Computed values

| Formula | Symmetry | Case | Theory | Remark | Result |
|---|---|---|---|---|---|
| InHf3N | Cmcm | - | r2SCANh | - | calculated density 12.49 g/cc; energy above the lowest-energy combination of other phases -34 meV atom⁻¹ |
| Ba2SnS4 | P21/c | (010) surface | r²SCAN | - | surface energy σ 0.34 J/m² |
| monoclinic YLiO2 | P2_1/c | - | an optimally tuned hybrid (PBE-based) | - | tuned short-range Hartree–Fock exchange fraction 28.4 %; Wannier spread Ω of the orbital used for tuning 1.14 Å² |
| InHgAsTe | R3m | - | r2SCAN+rVV10 | - | bulk modulus K 50 GPa |
| IrLuGe | Pnma | - | r²SCAN | - | elastic shear modulus 77 GPa; Young's modulus 198 GPa |
| Sc4Sb3 | I-43d | - | r2SCAN+rVV10 | - | particle elongation (Gibbs–Wulff construction) 1; flatness of the Wulff construction 1; average surface energy γ_avg of the Wulff particle 1.128 J/m²; energy of formation of a 5 nm nanocrystal -0.835 eV/atom; sphericity of the equilibrium crystal shape 0.97 |
| L12 CuNi3(221) slab | - | - | r²SCAN | - | surface energy σ 2.23 J/m² |
| ordered Zr0.75Ti0.25N | R-3m | - | r2SCAN+rVV10 | - | bulk modulus K 271 GPa |
| Nb2CuSi2 | C2/m | - | r²SCAN | - | net spin moment 0.00 Bohr magnetons per atom |
| Ti3ZrBa4O12 | I4mm | - | HSE | - | theoretical band gap E_g 3.54 eV |
| RuPb | P213 | - | HSE | - | theoretical band gap E_g 0.30 eV |
| Ga2GeSe | I-42d | - | HSE | - | theoretical minimum direct energy gap 1.20 eV; theoretical band-gap energy (incl. SOC) 1.09 eV |
| PdTiTe2 | P21/c | - | r2SCAN+rVV10 | - | net spin moment 0.00 Bohr magnetons per atom |
| ZnC4N2H14Cl4 | P21/c | (010) surface | band alignment in G0W0 (on r2SCAN's bands) | the crystal distorts in a learned potential | ionization energy (G0W0) 8.81 eV; G0W0 electron affinity of the most stable surface 2.02 eV |
| CuCeRbTe4(113) slab | P4/nmm | - | r2SCAN+rVV10 | - | surface energy σ 0.46 J/m² |
| CuLa2Te4 | P2_1 | - | r2SCAN+rVV10 | - | ΔE_f -1.37 eV/atom |
| SnHgLi2Te4(001) slab | I-42m | - | r2SCAN+rVV10 | - | surface energy σ 0.38 J/m² |
| Ca5Ge3O | I4/mcm | - | r²SCAN | - | net spin moment 0.00 Bohr magnetons per atom |
| Ir3Ni | I4/mmm | isolated Ca solute atom | r²SCAN | - | solution energy of Ca 1.14 eV; E_sol(Ca) at the solubility limit 2.77 eV; change in crystal volume on incorporating a single calcium impurity 7.6 Å^3 |
| In3Ni2Ca3 | P-62m | - | r²SCAN | - | cell volume per atom 23.7 Å^3/atom |
| Nb5S4 | I4/m | - | r2SCAN+D4 | - | net spin moment 0.00 Bohr magnetons per atom |
| B8 MgTe(10-12) slab | - | - | r2SCAN+rVV10 | - | surface energy σ 0.55 J/m² |
| C14 Fe2Zr | P6_3/mmc | V_Fe^{0} center | r²SCAN | - | change in total cell magnetization due to one vacancy -2.56 μB |
| AlRhSi(011) slab | P2_1/m | - | r²SCAN | - | workfunction 4.51 eV |
| V3BO6(101) slab | Pnma | - | r2SCAN+U | - | surface energy σ 1.44 J/m² |
| Zn9Au2Na(110) slab | I4_1/amd | - | r²SCAN | - | surface energy σ 0.82 J/m² |
| Au4Pd7Dy | P-1 | - | r²SCAN | - | calculated density 14.25 g/cc; energy above the lowest-energy combination of other phases 11 meV atom⁻¹; DOS at the Fermi level 0.30 per eV per atom |
| VMg2O3 | P-3m1 | - | r2SCAN+U | - | ΔE_f -2.74 eV/atom |
| PtY4Te | Pnma | - | r²SCAN | - | cell volume per atom 26.9 Å^3/atom |
| Ag2BeSnS4 | I-4 | - | r2SCAN+rVV10 | - | calculated density 4.68 g/cc; energy above the lowest-energy combination of other phases 18 meV atom⁻¹; cohesive energy of the solid 3.79 eV/atom |
| PtCuAsSe2(130) slab | Cmc2_1 | - | r²SCAN | - | workfunction 5.26 eV |
| Fe2ScSiC(102) slab | Cmcm | - | r²SCAN | - | workfunction 4.34 eV |